DFT results

At the the learned potential PET-MAD level, NaScZrS4 (P21/m) shows a MLIP energy of the lowest competing structure found relative to the crystal (both relaxed with the same MLIP) of -12 meV/atom.
At the r2SCAN+rVV10 level, BiSiTe3 (P-31m) shows a crystal density of 6.11 g cm⁻³, a decomposition energy ΔE_d (compound minus competing phases) of -49 meV/atom and a cohesive energy (E_coh) of 3.19 eV atom⁻¹.
According to LDA against the same mixture, LiAl(CO3)2 (R-3) (compare: mixture) has a LDA decomposition energy (compound minus competing-phase mixture) of -115 meV/atom.
According to r²SCAN, Rb2TiIrO6 (Cmc21) has a crystal density of 6.08 g cm⁻³ and a cohesive energy (E_coh) of 4.90 eV atom⁻¹.
According to r2SCAN+U, MgMnV2O6 (P1) has a magnetic moment of 0.70 μ_B/atom.
According to PBE linear response, FePd3 (P63/mmc) (transition: Curie) has a Weiss constant θ from linear-response J_ij of 623 K and a magnon bandwidth from linear-response theory of 138 meV.
At the HSE06 level, Li4Ca3Si2N6 (P-1) shows a calculated smallest direct gap of 4.14 eV.
According to r²SCAN, Ca5Lu3As6 (R3) has a magnetic moment of 0.06 μ_B/atom.
According to r²SCAN, Sr3Cu2H9 (P-3m1) has an enthalpy of formation of -0.40 eV atom⁻¹.
According to r²SCAN, Hf2VAl3 (P63/mmc) (no spin) has an enthalpy of formation of -0.39 eV atom⁻¹.
At the r2SCAN+rVV10 level, Cs2Mn4Sb3H (Amm2) shows a crystal density of 4.80 g cm⁻³, a decomposition energy ΔE_d (compound minus competing phases) of 88 meV/atom and a cohesive energy (E_coh) of 2.91 eV atom⁻¹.
At the r²SCAN level, CaC2-type LuC2 (I4/mmm) shows a modulus of rigidity (G) of 50.9 GPa and an elastic modulus (E) of 135 GPa.
At the r2SCAN+U level, KV3O5 (P1) shows a crystal density of 4.19 g cm⁻³.
At the r2SCAN+U level, KSrCoF6 (P-1) shows a crystal density of 4.01 g cm⁻³ and a decomposition energy ΔE_d (compound minus competing phases) of 33 meV/atom.
At the r²SCAN level, UTcB4 (Cmmm) shows an energy release (−ΔE) for reaction with water ice of 1.70 eV per molecule.
According to PBE, PbThCl6 (R-3) has a magnetic moment of 0.00 μ_B/atom.